Calculated properties

formula & functional & remark & log10 of an upper bound on the high-pressure rate constant in s⁻¹ (200 °C) & log10 of an upper bound on the high-pressure rate constant in s⁻¹ (300 °C) & log10 of an upper bound on the high-pressure rate constant in s⁻¹ (400 °C) \\
\hline
gas-phase reaction CoCp(C2H4)2 → Co(C2H4)2 + Cp & a collision-limit estimate on PBE0-D3(BJ) & not checked against measurements & -8.5 & -3.5 & 0.1 \\